[r2SCAN, for the best-conducting or the mean polarisation] CaPb2PdO6 (space group No. 65): photon energy at which the interband ε_2 reaches 1 for the best-conducting or the mean polarization = 0.83 eV
[r2SCAN, for the best-conducting or the mean polarisation] Li2Sb (space group No. 59): photon energy at which the interband ε_2 reaches 1 for the best-conducting or the mean polarization = 0.87 eV, lowest plasmon energy for the most conductive or the average polarisation = 2.64 eV
[r2SCAN+rVV10, for the best-conducting or the mean polarisation] RuBr2F (space group No. 71): photon energy at which the interband ε_2 reaches 1 for the best-conducting or the mean polarization = 2.27 eV, lowest plasmon energy for the most conductive or the average polarisation = 1.22 eV
[r2SCAN, for the best-conducting or the mean polarisation] NaZrS2 (space group No. 166): photon energy at which the interband ε_2 reaches 1 for the best-conducting or the mean polarization = 2.59 eV, lowest plasmon energy for the most conductive or the average polarisation = 1.81 eV
[r2SCAN+rVV10, for the best-conducting or the mean polarisation] Hg3SbO2F6 (space group No. 166): photon energy at which the interband ε_2 reaches 1 for the best-conducting or the mean polarization = 3.94 eV, lowest plasmon energy for the most conductive or the average polarisation = 1.69 eV
[r2SCAN, for the best-conducting or the mean polarisation] Hg3NbF6 (space group No. 162): photon energy at which the interband ε_2 reaches 1 for the best-conducting or the mean polarization = 6.10 eV, lowest plasmon energy for the most conductive or the average polarisation = 3.82 eV
[r2SCAN, for the best-conducting or the mean polarisation] TaBr2F (space group C2/m): photon energy at which the interband ε_2 reaches 1 for the best-conducting or the mean polarization = 5.13 eV, lowest plasmon energy for the most conductive or the average polarisation = 1.38 eV
[r2SCAN+rVV10, for the best-conducting or the mean polarisation] CsScCl3 (space group P63/mmc): photon energy at which the interband ε_2 reaches 1 for the best-conducting or the mean polarization = 5.94 eV
[r2SCAN, for the best-conducting or the mean polarisation] TiS2 (space group No. 164), wavelength: 633, thickness: 10: photon energy at which the interband ε_2 reaches 1 for the best-conducting or the mean polarization = 0.58 eV
[r2SCAN+rVV10, for the best-conducting or the mean polarisation] NeHg2SbF6 (space group P2/m): photon energy at which the interband ε_2 reaches 1 for the best-conducting or the mean polarization = 4.90 eV, lowest plasmon energy for the most conductive or the average polarisation = 3.23 eV
[r2SCAN+rVV10, for the best-conducting or the mean polarisation] Ag5HgSbO6 (space group P-31c): photon energy at which the interband ε_2 reaches 1 for the best-conducting or the mean polarization = 1.12 eV
[r2SCAN+rVV10, for the best-conducting or the mean polarisation] BaGeSiF (space group No. 129): photon energy at which the interband ε_2 reaches 1 for the best-conducting or the mean polarization = 0.40 eV, lowest plasmon energy for the most conductive or the average polarisation = 2.45 eV